We ran ωB97X-D3(BJ) on the gas-phase insertion TiCpCl3 + SiH2 → Ti(SiH2Cl)CpCl2 and found that its R_Ti–Cl (reacting bond in reactant 1) is 2.21 angstrom, its Mayer bond order of the reacting Ti-Cl bond in the first reactant is 1.14 and its q_Hirshfeld(Ti) in the first reactant is 0.35 e.

We ran ωB97X-D3(BJ) on gaseous TiCl2(OtBu)⁺ (singlet, cation of: (tert-butoxo)dichlorotitanium) and found that its center–ligand internuclear distance R(Ti–Cl) is 2.132 angstrom, its distance between the titanium and oxygen atoms is 1.664 angstrom, its Cl-Ti-Cl bond angle is 115 deg and its angle between the Ti–Cl and Ti–O bonds is 111 deg.

We ran ωB97X-D3(BJ) on the Ti(CH3)Cl3···H pre-reaction complex for gas-phase abstraction leading to Ti(CH3)Cl2 + HCl (in the doublet electronic state) and found that its Ti-Cl internuclear distance for the bond broken in going from reactants to products is 2.17 angstrom, its Mayer bond order of the Ti–Cl bond broken in the reaction is 1.15, its H–Cl distance (bond formed in the reaction) is 3.44 angstrom and its Mayer bond order of the new H–Cl bond made by the reaction is 0.00.

We ran ωB97X-D3(BJ) on gaseous TiCl(NMe2)2⁻ (triplet, anion of: chlorobis(dimethylamido)titanium) (remark: a ground state's spin is unsure) and found that its distance between the titanium and chlorine atoms is 2.388 angstrom, its center–ligand internuclear distance R(Ti–N) is 2.000 angstrom, its minimum Cl-Ti-N angle is 119 deg, its ∠(Cl–Ti–N)_max is 128 deg and its N-Ti-N bond angle is 111 deg.